DFT results

crystal & space group & system & lab value & theory & remark & surface energy γ [J/m²] \\
\hline
RhCo & R-3m, No. 166 & (11-20) surface plane, 7.8 Å thin film & - & DFT (PBEsol) & - & 2.62 \\
Ru2CoPtAl4 & P4/mmm, No. 123 & (110) surface plane, 8.4 Å thin film & - & DFT (PBEsol) & - & 2.21 \\
PdNiAl3 & P3m1, No. 156 & (11-20) surface plane, 8.1 Å thin film & - & DFT (PBE) & doubtful: it includes the strain energy of another functional's geometry & 1.59 \\
HfSnO4 & P21/c & (010) surface, 9.6 Å film & - & DFT (PBE) & doubtful: it includes the strain energy of another functional's geometry & 1.20 \\
zinc-blende indium antimonide & - & (110) surface plane, 9.1 Å thin film & - & SevenNet-l3i5 (machine-learned potential) & - & 0.27 \\
WCuAl4 & Cmme, No. 67 & (110) surface plane, 6.7 Å thin film & - & DFT (PBEsol) & - & 1.59 \\
VSiC2 & R3m, No. 160 & (11-20) surface plane, 6.2 Å thin film & - & DFT (PBE) & doubtful: it includes the strain energy of another functional's geometry & 2.19 \\
Ag2CuSn & Pmn21, No. 31 & (100) surface plane, 4.6 Å thin film & - & DFT (PBE) & doubtful: it includes the strain energy of another functional's geometry & 0.73 \\
NiCoAl & F-43m, No. 216 & (110) surface plane, 9.7 Å thin film & - & DFT (PBE) & - & 1.40 \\
Ge2BiSbTe5 & Cm, No. 8 & (010) surface plane, 6.1 Å thin film & - & LAK & doubtful: it includes the strain energy of another functional's geometry & 0.06 \\
La2Co3 & Cmce & (110) surface, 8.5 Å film & - & DFT (PBEsol) & - & 1.35 \\
B1 rubidium hydride & - & (110) surface plane, 12.6 Å thin film & - & PBE+D4 & - & 0.33 \\
ilmenite zinc metastannate & - & (0001) surface plane, 14.0 Å thin film & - & PBE+D3 & doubtful: it includes the strain energy of another functional's geometry & 0.98 \\
Ni3CuSn2 & P-6m2 & (11-20) surface, 8.6 Å film & - & DFT (PBE) & - & 0.76 \\
W2Re & Fmmm, No. 69 & (001) surface plane, 19.9 Å thin film & - & EAM (force field) & - & 2.50 \\
InAlO3 & P63/mmc, No. 194 & (10-10) surface plane, 8.5 Å thin film & - & DFT (PBEsol) & - & 1.05 \\
WP & P-6m2 & (11-20) surface, 9.6 Å film & - & DFT (PBE) & doubtful: it includes the strain energy of another functional's geometry & 2.43 \\
CsSbO2 & C2/c, No. 15 & (001) surface plane, 4.7 Å thin film & - & LAK & doubtful: it includes the strain energy of another functional's geometry & 0.27 \\
scheelite lanthanum niobate & - & (001) surface plane, 8.8 Å thin film & - & DFT (PBE) & - & 0.62 \\
orthorhombic Sr2Ge & Pnma & (110) surface, 4.4 Å film & - & DFT (PBE) & - & 0.47 \\
ZrTiO4 & I-4m2 & (100) surface, 5.8 Å film & - & DFT (PBEsol) & - & 0.79 \\
SnMgO2 & P21/m & (010) surface, 5.3 Å film & - & DFT (PBEsol) & - & 0.87 \\
sphalerite zinc selenide & - & (110) surface plane, 9.8 Å thin film & surface energy 0.6 J/m² ((110) face, fracture energy, fracture experiments) & revPBE & doubtful: it includes the strain energy of another functional's geometry & 0.19 \\
YScIn2N4 & Cm, No. 8 & (010) surface plane, 5.0 Å thin film & - & DFT (PBEsol) & - & 2.21 \\
B27 titanium monosilicide & - & (100) surface plane, 9.8 Å thin film & - & DFT (PBE) & - & 2.32 \\
MnP-type palladium monosilicide & - & (010) surface plane, 5.1 Å thin film & - & PET-OMat-S (machine-learned potential) & - & 1.17 \\
TiNbO4 & Cmmm, No. 65 & (100) surface plane, 13.2 Å thin film & - & MACE-MPA-0 (machine-learned potential) & - & 0.52 \\
Cd2AsCl & R3m, No. 160 & (11-20) surface plane, 6.6 Å thin film & - & PET-MAD-S 1.6 (machine-learned potential) & - & 0.26 \\
LiAg2 & P-3m1, No. 164 & (0001) surface plane, 20.6 Å thin film & - & r2SCAN meta-GGA & doubtful: it includes the strain energy of another functional's geometry & 0.74 \\
Mo3TlTe3 & P63/m, No. 176 & (0001) surface plane, 4.6 Å thin film & - & DFT (PBEsol) & - & 0.94 \\
In2CuIrSn2 & R-3m, No. 166 & (11-20) surface plane, 9.0 Å thin film & - & DFT-LDA & - & 0.95 \\
LiBeAs & P4/nmm, No. 129 & (100) surface plane, 3.7 Å thin film & - & DFT (PBE) & doubtful: it includes the strain energy of another functional's geometry & 0.54 \\